Simulation summary

According to HSE06 hybrid DFT, the chalcopyrite zinc tin antimonide(110) surface (4.5 Å slab) has an ionization energy of 5.2 eV.

At the r2SCAN+D3(BJ) level, a sheet of Al2PCl in Pmn21 (1 layer) shows an ionization energy of 6.3 eV.

According to r2SCAN+rVV10, the ordered HgSe<sub>0.5</sub>Te<sub>0.5</sub>(110) surface in Pmc2<sub>1</sub> (3.9 Å slab) has an ionization energy of 5.3 eV.

According to HSE06@PBE, the (11-20) surface of MgCdZn2S4 in P3m1 (3.9 Å film) has an ionization energy of 7.1 eV.

At the GGA-PBEsol level, the (010) surface of Ga3PAs2 in Imm2 (5.9 Å film) shows an ionization energy of 5.2 eV.

According to HSE06@PBE, a sheet of SnGeSeTe in Pm (1 layer) (remark: doubtful) has an ionization energy of 4.3 eV.

At the GGA-PBEsol level, the CsBrF(110) surface in I4/mmm (9.1 Å slab) shows an ionization energy of 5.7 eV.

At the HSE06@PBE level, a (10-10)-oriented film of cadmium telluride (thickness of about 12 Å, with substitution of the outermost Te by Se) shows an ionization energy of 5.9 eV.

According to LAK, the IrSbS(100) surface in Pmn2<sub>1</sub> (9.6 Å slab) has an ionization energy of 5.0 eV.

According to r2SCAN+D3(BJ)-ATM, the (10-10) surface of wurtzite InN in P63mc (12.3 Å film) has an ionization energy of 5.2 eV.

According to r2SCAN meta-GGA, the tetragonal germanium dioxide(001) surface (5.8 Å slab) has an ionization energy of 8.6 eV.

According to GGA-PBEsol, the (0001) surface of beta-Ge3N4 in P63/m (6.2 Å film) has an ionization energy of 6.3 eV.

At the HSE06@PBE level, a nanosheet of ordered W<sub>0.5</sub>Mo<sub>0.5</sub>Te<sub>2</sub> in Pmma (1L nanosheet) shows an ionization energy of 4.9 eV.

At the HSE06@PBE level, the thallium indium disulfide-II(11-20) surface (7.7 Å slab) shows an ionization energy of 6.0 eV.

At the GGA-PBEsol level, the Ga<sub>2</sub>AlPAs<sub>2</sub>(11-20) surface in P3m1 (4.0 Å slab) shows an ionization energy of 5.5 eV.

At the rVV10 level, a nanosheet of ordered GaSe<sub>0.75</sub>S<sub>0.25</sub> in Cm (4-layer) (remark: doubtful) shows an ionization energy of 5.2 eV.

At the HSE06@PBE level, the ordered Ge<sub>0.75</sub>Si<sub>0.25</sub>(10-10) surface in P6<sub>3</sub>mc (slab thickness 13.6 Å, H-passivated) shows an ionization energy of 4.7 eV.

At the HSE06@PBE level, the ordered Mg<sub>0.6</sub>Zn<sub>0.4</sub>O(010) surface in Immm (8.6 Å slab) shows an ionization energy of 6.6 eV.

According to r2SCAN+rVV10, a nanosheet of germanane (germanium monohydride) in P-3m1 (3-layer) has an ionization energy of 5.0 eV.

According to r2SCAN+D3(BJ)-ATM, the vacancy-ordered double perovskite cesium hexabromoplatinate(110) surface (7.5 Å slab) has an ionization energy of 6.7 eV.

At the GGA-PBE level, the YInB<sub>2</sub>N<sub>4</sub>(010) surface in Cm (4.3 Å slab) shows an ionization energy of 4.1 eV.

According to HSE06@PBE, a nanosheet of MoSeTe in P-3m1 (3-layer) (remark: doubtful) has an ionization energy of 5.0 eV.

According to HSE06 hybrid DFT, the Mg<sub>3</sub>STe<sub>2</sub>(11-20) surface in P-3m1 (8.0 Å slab) has an ionization energy of 5.4 eV.

In the lab, SnO (P4/nmm) shows an ionisation energy of 4.65 eV (film, p-type, measured in air, photoelectron spectroscopy in air). At the PBE+rVV10L level, a sheet of α-SnO in P4/nmm (4 layers) shows an ionization energy of 4.3 eV.